Calculated properties

* amorphous InGaZnO4 quenched at 270 K/ps, In atom (bonded to 5 O; 3.85 Å from the defect) at interstitial H (charge -1; as H on metal; nearest metals Ga at 1.6 Å, Zn at 2.3 Å, Zn at 2.5 Å, In at 3.1 Å and Ga at 3.1 Å): LAK on r²SCAN geometries (remark: such values missed their lab check, which had only other elements; a learned potential made the glass; usually not the lowest form at this charge) ¹¹⁵In quadrupolar coupling constant C_Q -277 MHz